Formula; Symmetry; Theory; Computed bandgap energy [eV]
Ba2O6PaTl; R-3; HSE06; 4.09